NaOsO3 (#62)
functional: HSE06 hybrid DFT
density of states within about 0.4 eV of the Fermi level: 0.446 states/eV per atom

(10-10)-oriented Sc6PdSi2 surface (#189), 18.9 Å film
functional: DFT (PBEsol)
density of states within about 0.2 eV of the Fermi level: 1.485 states/eV per atom

KNaSmTaO5 (#129)
functional: DFT (PBEsol)
volume: 14.6 Å³ per atom

(11-20)-oriented K5AuP2 surface (#166), 8.3 Å film
functional: HSE06 hybrid DFT
ionization energy: 2.58 eV

Sc3GaCN (#164), Ge dopant on a Ga site, 1 in 6
functional: HSE06 hybrid DFT
density of states within about 0.4 eV of the Fermi level: 0.361 states/eV per atom

HfSSe (#12), 2D sheet, 3 layers
functional: mTASK
calculated smallest direct gap: 1.725 eV

Sr2MgPd4Sb3 (#115)
functional: DFT (PBEsol)
density of states within about 0.4 eV of the Fermi level: 0.425 states/eV per atom

NbRuCoAg (#47), Fe dopant on a Co site, 1 in 8
functional: r2SCAN+rVV10
substitution energy: 0.14 eV

Ti5Nb3C2N6 (#6), neutral missing C atom (next to 4 Nb and 2 Ti), 32-atom cell
functional: AM05
density of states within about 0.4 eV of the Fermi level: 0.407 states/eV per atom

YSc2InN (#10), Ti dopant on a Sc site, 1 in 12
functional: optB88-vdW
remark: doubtful: it includes the strain energy of another functional's geometry
substitution energy: 0.86 eV

Cr2RhN (P-6m2), neutral Cr-on-Rh antisite, 36-atom cell, from the pure elements
functional: SevenNet-0 (machine-learned potential)
formation energy: 0.23 eV

Sb4As2Te3S (#8)
functional: r2SCAN-L
remark: doubtful: it includes the strain energy of another functional's geometry
energy of mixing from Sb2AsS2 and Sb2AsTe2 in the C2/m structure: 7.695 meV/atom

(1 0 0)-oriented Pt4Sn surface (#87), 9.4 Å film
functional: DFT (PBEsol)
density of states within about 0.2 eV of the Fermi level: 0.808 states/eV per atom

Sc7NiI12 (#148), neutral missing I atom (site 1 of 2), 40-atom cell
functional: DFT (PBEsol)
remark: doubtful: the moment doesn't fit the electron count, so bands are partly filled on this k-mesh
net spin moment of the cell: 1.243 μB
largest spin moment on one atom: 0.304 μB

(1 0 0)-oriented SrAu5Zn surface (#119), 10.7 Å film
functional: HSE06 hybrid DFT
remark: doubtful
density of states within about 0.2 eV of the Fermi level: 0.262 states/eV per atom

Mn3Al2B2 (#65)
functional: r2SCAN meta-GGA
remark: doubtful
shear modulus (Hill average): 92.03 GPa
Young's modulus (Hill average): 218.4 GPa
Poisson's ratio (Hill average): 0.187
longitudinal speed of sound in a polycrystal: 6.766 km/s
transverse speed of sound in a polycrystal: 4.200 km/s
elastic Debye temperature: 621.1 K